{"compound": "amorphous HfO2 with 6.7 OH/nm²", "system": "reaction O-H* + ZrCl4 → O-ZrCl3* + HCl at a full inhibitor layer of butanethiol (bound by BuSH + OH* → C4H9S* + H2O; 3.3 per nm²), less one molecule per cell,, 1.19 nm² supercell, gas pressure 10 Pa", "method": "transition-state theory on rev-vdW-DF2//r²SCAN+rVV10", "remark": "not checked against measurements; an unconfirmed saddle; one patch of a glass that a learned potential made; with estimated vibrations", "Arrhenius activation energy of the reaction from the adsorbed state at 250 °C [eV]": 0.90, "lg(k/s⁻¹) for the reaction starting from the adsorbed state, 250 °C": 4.5, "log10(k_−1/s⁻¹) for the reverse step at 250 °C": 12.6, "log10 of the fraction of impinging molecules that react at 250 °C": -0.5}
{"compound": "(101) face of α-cristobalite (SiO2) bearing 4.9 OCH3 groups per square nanometer", "system": "reaction RuO4 → RuO4* (with its Ru=O added across a bond of the surface's Si, which opens), cell footprint 1.63 nm²", "method": "r²SCAN+rVV10", "remark": "this method missed its lab check on barriers", "energy barrier with respect to the adsorbed state [eV]": 1.88, "transition-state energy referenced to the reactants at infinite separation [eV]": 1.36}
{"compound": "TiN(111):F (one F in each N site of the next layer to grow)", "system": "tetrakis(dimethylamido)hafnium adsorbed, cell footprint 0.93 nm²", "method": "r²SCAN+rVV10", "nearest-neighbour distance from the molecule's Hf to surface F [angstrom]": 3.45, "adsorbate net charge from Bader analysis [e]": 0.08}
{"compound": "bare Ru(0001)", "system": "reaction [C8H20NSi]* + Ru(EtCp)2 → EtCp* + [C8H20NSi]Ru(EtCp)* (Ru(EtCp)2 = bis(ethylcyclopentadienyl)ruthenium) at a full inhibitor layer of (tert-butyl)(dimethylamino)dimethylsilane (bound by SiMe2(tBu)(NMe2) → SiC8H20N* + ½ H2; 1.9 per nm²), 1.57 nm² cell, gas at 10 Pa", "method": "transition-state theory on r²SCAN+rVV10", "remark": "not checked against measurements; from a constrained structure, not a true saddle; with estimated vibrations", "log10 of the first-order pre-exponential factor for reaction of the adsorbed species in s⁻¹ at 250 °C": 12.8, "lg(k/s⁻¹) for the reaction starting from the adsorbed state, 250 °C": -41.9}
{"compound": "bare W(110) slab", "system": "reaction MoCp2H2 → MoH(C5H5)2* + H* (MoCp2H2 = bis(cyclopentadienyl)dihydridomolybdenum) at a full inhibitor layer of butanethiol (bound by BuSH → C4H9S* + ½ H2; 6.1 per nm²), less one molecule per cell,, 1.48 nm² supercell, gas pressure 10 Pa", "method": "transition-state theory on optB88-vdW//r²SCAN+rVV10", "remark": "not checked against measurements; assumes that the H is carried off; from a constrained structure, not a true saddle; other bonds change too; the inhibitors move aside, over an unknown barrier; the reference layer relaxed to a lower form; the top may be a constrained point on the way into the layer; with estimated vibrations", "log10 of net reaction events per site per second at 150 °C, disregarding competing reactions": -17.5, "log10 of net reaction events per site per second at 250 °C, disregarding competing reactions": -14.4, "log10 of net reaction events per site per second at 350 °C, disregarding competing reactions": -12.2}
{"compound": "bare Cu(111) slab", "system": "bis(ethylcyclopentadienyl)ruthenium adsorbed on a full inhibitor layer of butanoic acid (bound by nPrCOOH → C4H7O2* + ½ H2; 6.1 per nm²), cell footprint 1.48 nm²", "method": "optB88-vdW//r²SCAN+rVV10", "remark": "not checked against measurements", "ΔE_ads for the molecularly adsorbed state (negative = stable) [eV]": -0.67}